Computed values

r²SCAN+rVV10 gives SiMe3Cl adsorbed on bare Co(0001) (coverage 1.19 per nm², intact) (remark: at best metastable, as a reacted form is lower in r2SCAN+rVV10) a shortest bond from adsorbate Cl to surface Co of 2.54 Å and a largest change in Si-Cl bond length on adsorption of 0.050 Å.